First-principles data

lone Ni adatom on stepped Al(111) at the B step (triangular microfacet); r2SCAN+rVV10 (remark: this method missed its lab check on metal adatoms; one such structure, met by chance); atomic adsorption energy with respect to the isolated atom, once incorporated into or reconstructing the surface: -5.279 eV